Task: estimate the r2SCAN result for Ir2LaGeAs [P4/nmm].
Answer: C11 256 GPa, C12 105 GPa, C13 123 GPa, C33 248 GPa, C44 71.8 GPa and C66 65.2 GPa

Q: What does r²SCAN+rVV10 give for InSiSe3 [C2/m]?
A: The C11 is 34.1 GPa, the C12 is 21.9 GPa, the C13 is 20.6 GPa, the C22 is 109 GPa, the C23 is 15.4 GPa and the C33 is 30.9 GPa.